Computed values

[HSE06] alpha-Al2O3, iridium replacing aluminum (Ir_Al), charge +2, spin 1, about C1 symmetry, nucleus: Ir with 6 O at 1.87 to 1.98 Å, part of the defect and with the most spin (remark: transition-metal guests' couplings missed their lab check; much of the isotropic part may be the PAW potential's error; the PAW potential made test molecules' isotropic parts too large; the orbital term is left out, and may be large; the isotropic part lacks core polarization; in a test radical the isotropic part was over 25% off the all-electron value): ¹⁹³Ir A-tensor principal component of least magnitude = -55.3 MHz, principal ¹⁹³Ir hyperfine coupling constant (second largest in magnitude) = -86.4 MHz, iridium-193 hyperfine tensor eigenvalue with the largest absolute value = -90.2 MHz
[HSE06] rutile GeO2 in P4_2/mnm, tetragonal, iridium replacing germanium (Ir_Ge), charge 0, spin 1/2, about D2h symmetry, nucleus: Ir with 6 O at 1.94 to 1.97 Å, part of the defect and with the most spin (remark: transition-metal guests' couplings missed their lab check; much of the isotropic part may be the PAW potential's error; the PAW potential made test molecules' isotropic parts too large; the orbital term is left out, and may be large; the isotropic part lacks core polarization; in a test radical the isotropic part was over 25% off the all-electron value): ¹⁹³Ir A-tensor principal component of least magnitude = -51.7 MHz, principal ¹⁹³Ir hyperfine coupling constant (second largest in magnitude) = -53.6 MHz, iridium-193 hyperfine tensor eigenvalue with the largest absolute value = -120 MHz